optB86b-vdW run on intermediate structure of antiparallel bilayer PtS2 halfway between its AbC-AcB and AbC-BaC states, ε_biaxial = +4%, registry given bottom first, anions in caps (remark: not checked against measurements; sensitive to the choice of valence shells) finished: relative energy ΔE (reference: AbC AcB stacking) = 28.76 meV per unit cell, van der Waals gap (distance between facing atomic planes) = 2.832 Å
r2SCAN+rVV10 run on antiparallel bilayer of ZrSe2 with its upper layer shifted 5/12 of the cell's long diagonal from AbC CbA stacking, at -4% biaxial strain, sites lettered from the bottom, anions in capitals, AbC AcB is at 1/3 (remark: not checked against measurements) finished: relative energy ΔE (reference: AbC AcB stacking) = 6.80 meV per unit cell, van der Waals gap (distance between facing atomic planes) = 3.198 Å, electrostatic potential jump from the vacuum below to the vacuum above = 61.4 mV
LDA run on intermediate structure of antiparallel bilayer HfSe2 halfway between its AbC-AcB and AbC-BaC states, stacking sequence read from the bottom up, capital letters denote anions (remark: not checked against measurements) finished: relative energy ΔE (reference: AbC AcB stacking) = 12.25 meV per unit cell, van der Waals gap (distance between facing atomic planes) = 3.065 Å
r2SCAN+rVV10 run on an antiparallel bilayer of HfS2 on ZrS2 in AbC BaC stacking, sites lettered from the bottom, anions in capitals, strained to a common lattice (remark: not checked against measurements) finished: relative energy ΔE (reference: AbC AcB stacking) = 1.91 meV per unit cell, van der Waals gap (distance between facing atomic planes) = 3.086 Å, electrostatic potential jump from the vacuum below to the vacuum above = -16.0 mV, rigid-layer shear mode frequency = 14.8 1/cm, interlayer breathing mode of rigid layers = 34.6 1/cm, sheet density of electrons donated by the lower layer to the upper layer = 0.33 ×10¹² cm⁻²
r2SCAN+rVV10 run on an antiparallel bilayer of HfS2 midway between AbC AcB and AbC BaC stacking, at +2% biaxial strain, sites lettered from the bottom, anions in capitals (remark: not checked against measurements) finished: relative energy ΔE (reference: AbC AcB stacking) = 12.45 meV per unit cell, van der Waals gap (distance between facing atomic planes) = 3.183 Å
rev-vdW-DF2 run on an antiparallel bilayer of SnS2 midway between AbC AcB and AbC BaC stacking, at -4% biaxial strain, sites lettered from the bottom, anions in capitals (remark: not checked against measurements; sensitive to the choice of valence shells) finished: relative energy ΔE (reference: AbC AcB stacking) = 14.63 meV per unit cell, van der Waals gap (distance between facing atomic planes) = 3.133 Å
r2SCAN+rVV10 run on antiparallel bilayer of SnSe2 with its upper layer shifted 5/12 of the cell's long diagonal from AbC CbA stacking, at +4% biaxial strain, sites lettered from the bottom, anions in capitals, AbC AcB is at 1/3 (remark: not checked against measurements) finished: relative energy ΔE (reference: AbC AcB stacking) = 15.63 meV per unit cell, van der Waals gap (distance between facing atomic planes) = 3.052 Å, electrostatic potential jump from the vacuum below to the vacuum above = 22.8 mV
rev-vdW-DF2 run on an antiparallel bilayer of PtS2 on HfS2 in AbC CbA stacking, sites lettered from the bottom, anions in capitals, strained to a common lattice (remark: not checked against measurements; sensitive to the choice of valence shells) finished: relative energy ΔE (reference: AbC AcB stacking) = 77.38 meV per unit cell, van der Waals gap (distance between facing atomic planes) = 3.535 Å
HSE06-D3(BJ) on r2SCAN+rVV10 geometries run on 180°-twisted heterobilayer of SnS2 atop HfS2 with the stacking sequence AbC BaC, sites labeled bottom to top, uppercase for anions and lowercase for cations, strained to the same lattice parameter (remark: not checked against measurements; sensitive to the layer spacing, which this method didn't relax) finished: relative energy ΔE (reference: AbC AcB stacking) = 13.53 meV per unit cell
r2SCAN+rVV10 run on antiparallel bilayer of PtSe2 with its upper layer shifted 5/12 of the cell's long diagonal from AbC CbA stacking, at -4% biaxial strain, sites lettered from the bottom, anions in capitals, AbC AcB is at 1/3 (remark: not checked against measurements) finished: relative energy ΔE (reference: AbC AcB stacking) = 10.13 meV per unit cell, van der Waals gap (distance between facing atomic planes) = 3.220 Å, electrostatic potential jump from the vacuum below to the vacuum above = 39.6 mV